DFT (r2SCAN) run on Pb2OsO5(OH) (space group Cm, no. 8) finished: 2p-projected electron count per O site in the occupied bands = 4.8, occupied O 2p band center relative to the valence band maximum = -3.97 eV, 1s-projected electron count per H site in the occupied bands = 0.3, occupied H 1s band center relative to the valence band maximum = -7.20 eV
r2SCAN+rVV10 run on RbLi2YCl6 (space group R-3, no. 148) finished: average net Bader charge per Rb atom = 0.89 e, average net Bader charge per Li atom = 0.91 e, average net Bader charge per Y atom = 2.18 e, average net Bader charge per Cl atom = -0.82 e
r2SCAN+rVV10 shifted to the HSE06 gap run on Cs2NiVSe4 (space group C2/c) finished: refractive index n at 24° from [100] (λ = 589 nm) = 2.21, refractive index at 589 nm at 51° to the c axis = 2.56, refractive index at 589 nm for light polarized along b = 2.79
DFT (r2SCAN) run on half-Heusler MgAgAs finished: elastic modulus c11 = 97.0 GPa, elastic modulus c12 = 52.2 GPa, elastic modulus c44 = 30.3 GPa
r2SCAN+U+rVV10 shifted to the HSE06 gap run on MnGe2Br6 (space group C2/m, no. 12) finished: photon energy hν at the 1 per micron onset of direct absorption = 3.39 eV, calculated offset of the absorption onset above the band gap = 0.19 eV, photon energy hν at the 10 per micron onset of direct absorption = 3.85 eV, α_dir(589 nm) = 0.00 per μm, maximum theoretical PV efficiency for a 0.5-micrometer-thick absorber (direct absorption only) = 1.7 %
DFT (r2SCAN) run on Mg8RhBi2 (space group C2/m, no. 12) finished: Fermi-level DOS including spin-orbit effects = 0.30 per eV per atom
r2SCAN+rVV10 run on Cu2InGaTe4 (space group I-4, no. 82) finished: elastic modulus c16 = 0.4 GPa
DFT (r2SCAN) run on Y3RhIn2Al3 (space group P-62m, no. 189) finished: plasma energy ħω_p = 3.08 eV, vF,rms = 5.22 ×10⁵ m/s, electrical resistivity times electron MFP = 28.0 ×10⁻¹⁶ Ω m², lowest Drude plasma frequency = 2.91 eV, largest intraband plasma frequency = 3.16 eV, best-axis ρλ = 27.7 ×10⁻¹⁶ Ω m²
DFT (r2SCAN) run on CaNiPt2 (space group R-3m) finished: net magnetization = 0.035 T, spin polarization of the density of states at the Fermi level = 1 %
r2SCAN+rVV10 run on Ba3LaS4 (space group Cmmm, no. 65) finished: PDOS(EF) of barium 5d orbitals per eV per atom of Ba = 0.38, PDOS(EF) of lanthanum 5d orbitals per eV per atom of La = 0.66, PDOS(EF) of lanthanum 4f orbitals per eV per atom of La = 0.094, PDOS(EF) of sulfur 3p orbitals per eV per atom of S = 0.027
DFT (r2SCAN) run on RuRh6Pt (space group P4/mmm, no. 123) finished: unscreened Drude plasma energy = 7.67 eV, smallest principal value of unscreened ħω_p = 6.81 eV, lowest bulk plasmon energy = 9.06 eV, quasi-static Q_LSPR (−ε1/ε2) at 633 nm = 1.1, solar-weighted absorptance of an optically thick sample = 17 %, visible transmittance T_vis at a film thickness of 10 nm = 10 %
DFT (r2SCAN) run on ZrPt6Cd (space group P4/mmm, no. 123) finished: cell volume per atom = 16.1 Å^3/atom
DFT (r2SCAN) run on Y2ZrO5 (space group Pnma) finished: calculated Eg^dir = 3.70 eV
DFT (r2SCAN) run on Rh2InP (space group Pmmn, no. 59) finished: average QTAIM atomic volume of Rh = 16.8 Å3, average QTAIM atomic volume of In = 18.9 Å3, average QTAIM atomic volume of P = 12.9 Å3
DFT (r2SCAN) run on Rb3PaU2O9 (space group P-3m1, no. 164) finished: average QTAIM atomic volume of Rb = 22.3 Å3, average QTAIM atomic volume of Pa = 15.7 Å3, average QTAIM atomic volume of U = 15.4 Å3, average QTAIM atomic volume of O = 14.8 Å3
r2SCAN shifted to the HSE06 gap run on Ba2NdBiO6 (space group C2/m, no. 12) (remark: 4f levels left out) finished: photon energy hν at the 1 per micron onset of direct absorption = 4.09 eV, calculated offset of the absorption onset above the band gap = 0.57 eV, photon energy hν at the 10 per micron onset of direct absorption = 4.39 eV, α_dir(589 nm) = 0.00 per μm, maximum theoretical PV efficiency for a 0.5-micrometer-thick absorber (direct absorption only) = 0.1 %
r2SCAN shifted to the HSE06 gap run on SrGa2P2 (space group R-3m, no. 166) finished: RI at 589 nm (polarization ⊥ c) = 3.66, refractive index along the c axis at 589 nm = 4.04
r2SCAN+rVV10 run on La4Ir2Ag (space group R-3m, no. 166) finished: unscreened Drude plasma energy = 2.92 eV, smallest principal value of unscreened ħω_p = 2.65 eV, lowest bulk plasmon energy = 11.53 eV, quasi-static Q_LSPR (−ε1/ε2) at 633 nm = 0.31, solar-weighted absorptance of an optically thick sample = 45 %, visible transmittance T_vis at a film thickness of 10 nm = 40 %
DFT (r2SCAN) run on LiPaSeS2 (space group P21/m, no. 11) finished: ΔE_hull = 31 meV/atom, E_coh = 4.91 eV atom⁻¹, mass per unit volume = 5.52 g/cc, E_form (SOC) = -1.641 eV atom⁻¹
DFT (r2SCAN) run on InGa (space group Pmmm, no. 47) finished: average net Bader charge per In atom = 0.12 e, average net Bader charge per Ga atom = -0.12 e
r2SCAN+rVV10 run on C11H16N2O6Zn (space group P1) finished: 2p-projected electron count per C site in the occupied bands = 2.7, occupied C 2p band center relative to the valence band maximum = -4.67 eV, 2p-projected electron count per O site in the occupied bands = 4.9, occupied O 2p band center relative to the valence band maximum = -3.19 eV
DFT (r2SCAN) run on L21 Ru2ZrSn finished: elastic modulus c11 = 365 GPa, elastic modulus c12 = 131 GPa, elastic modulus c44 = 113 GPa
DFT (r2SCAN) run on SrNi (space group Cmcm, no. 63) finished: unsigned quadrupole coupling constant (QCC) of Ni = 11.0 MHz, maximum nickel nuclear quadrupole resonance (NQR) frequency = 5.54 MHz
DFT (r2SCAN) run on HoCo2Si2 (space group I4/mmm, no. 139) finished: bulk resistivity times mean free path along the axis where the product is largest = 18.5 ×10⁻¹⁶ Ω m²